Within optB88-vdW//rev-vdW-DF2, the reaction Ir(MeCp)(cod)* → Ir(cyclo[C(CH2)CHCHCHCH])(cod)* + H* on Ir(111) precovered with 5.6 CO per nm² (1.61 nm² cell, cod: 1,5-cyclooctadiene) (remark: the same calculation in rev-vdW-DF2 missed its lab check on clean surfaces' barriers) is found to have an activation barrier from the adsorbed reactant of 0.88 eV and an energy of the transition state less that on the clean surface, both relative to the gas of 0.20 eV.

Within r2SCAN, a Zn atom (neighbours O at 1.89, 1.98, 2.04 and 2.07 Å; nearest metal Ga at 2.70 Å; 3.66 Å from the defect) at an O vacancy (charge +2; the missing O was bonded to 2 In and 1 Ga; nearest metals In at 2.3 Å, In at 2.3 Å, Ga at 3.2 Å, Ga at 3.3 Å and Ga at 3.3 Å) in a-InGaZnO (In:Ga:Zn = 1:1:2) (remark: not checked against measurements; a learned potential made the glass; includes a lasting rearrangement of the glass; without the cell's charged background, about 0.2 eV higher per unit of positive charge; with the core hole its sign may differ) is found to have an initial-state Zn 1s binding-energy shift (relative to its element's mean in the defect-free film) of -0.11 eV and an initial-state Zn 1s binding-energy shift (relative to the same atom without the defect) of -0.72 eV.

Sr-site co-substituted SrHfO₃ perovskite (1 Bi + 1 Li, 8-f.u. cell) (min-energy config. found, stress = 0, SG Pm, axes a_pc ≤ b_pc ≤ c_pc) was studied in r2SCAN+rVV10 (remark: not checked against measurements; the cell is polar, so this may be a frozen ferroelectric's response; includes local shifts around the defects), where its ionic polarization from formal charges equals 15.0 μC/cm².

A C atom (bonded to H and 2 C; one of 3 alike) of intact adsorbed pyridine on aminated monoclinic HfO2(001), with 3.8 bridging NH2 and 3.8 bridging OH per nm² (coverage 0.95 per nm²) was studied in r2SCAN on r2SCAN+rVV10 geometries (remark: the surface is metastable, as it has a lower form), where its Bader charge of C (ground state) equals -0.04 e and its range of the initial-state C 1s shifts over the like atoms (highest less lowest) equals 0.35 eV.

Within HISS, an interface-adjacent H interstitial at the coherent Al₀.₅Ga₀.₅N/GaN(0001) heterointerface (0.1 Å into the Al0.5Ga0.5N from interface 2, the N face, (000-1), of GaN against Al0.5Ga0.5N, bonded to 1 Ga + 1 N at charge +1, bonded to 2 Al + 1 Ga at charge -1) (remark: one site in one model; a metastable level in HSE06; the same calculation in HSE06 missed its lab check) is found to have a transition level above valence band of GaN (0/-1) of 2.10 eV.

Within HISS, a Pb(Zr) center in monoclinic ZrO₂ (P2₁/c, no. 14) (total spin moment of 1 μB in the -1 charge state and 0 μB in the -2 charge state) (remark: one charge is never the lowest (negative U); the host also self-traps holes; such values missed their lab check) is found to have a vertical emission energy if radiative (hole capture at charge -2) of 2.35 eV and a vertical photoionization energy (hole release from charge -1) of 4.61 eV.

Si–Si bond rupture in aqueous medium with HF as the etching species (silicon represented by the cluster Si(OH)₃–SiH₂F) (explicit solvation by 3 further H2O, 1 mol dm⁻³ etchant, by an associative mechanism) was studied in LC-ωPBE-D3(BJ)/SMD//B3LYP-D4 (remark: this method missed its lab check), where its Gibbs energy of the reactant complex relative to the separated reactants (25 °C) equals 20.4 kJ/mol, its Gibbs energy of the first transition state relative to the separated reactants (Si-F forms and 2 H transfers, 25 °C) equals 42.7 kJ/mol, its Gibbs energy of the first intermediate relative to the separated reactants (adduct, 25 °C) equals 32.6 kJ/mol, its Gibbs energy of the second transition state relative to the separated reactants (Si-Si breaks, 25 °C) equals 96.1 kJ/mol, its Gibbs energy of the second intermediate relative to the separated reactants (with the bond broken and a new group on the center, 25 °C) equals 69.6 kJ/mol and its Gibbs energy of the third transition state relative to the separated reactants (3 H transfers, 25 °C) equals 67.3 kJ/mol.

a SiH₃CH₃ adsorbate on Si-terminated Mo₃Si(110) bearing 11.1 C atoms nm⁻² (A = 1.35 nm²) was studied in rev-vdW-DF2 (remark: this method missed its lab check on clean surfaces; the surface itself rearranges; the layer rearranges into a lower form than its reference; an adsorbed state may be short-lived; it may split as it lands; the layer has a lower arrangement that the search missed; may include a further rebuilding of the surface; it binds differently on the clean surface), where its change in adsorption energy from the clean surface (positive if weaker) equals 1.02 eV.